r2SCAN+rVV10 predicts that triclinic C15H12CoN6O3 (P-1, triclinic) has an E_form of 0.01 eV per atom.
r2SCAN meta-GGA predicts that tetragonal Zr-Ir compound ZrIr2 (I4_1/amd, tetragonal) has an E_form of -0.86 eV per atom.
r2SCAN+rVV10 predicts that rhombohedral indium tantalum niobium sulfide In2TaNb2S6 (R32, rhombohedral) has an E_form of -1.10 eV per atom.
r2SCAN meta-GGA gives orthorhombic Ba-Ni-Sn compound Ba3NiSn4 (Pmmn, orthorhombic) an E_form of -0.57 eV per atom.
r2SCAN+rVV10 predicts that CeTe2Se (Cmcm) has an E_form of -1.35 eV per atom.
r2SCAN+U gives double perovskite Ca2FeIrO6 an E_form of -2.16 eV per atom.
r2SCAN meta-GGA gives tetragonal Fe-Ni-Rh compound Fe2NiRh5 (I4/mmm, tetragonal) an E_form of -0.08 eV per atom.
r2SCAN meta-GGA gives monoclinic nickel arsenide Ni5As (C2/m, monoclinic) an E_form of -0.06 eV per atom.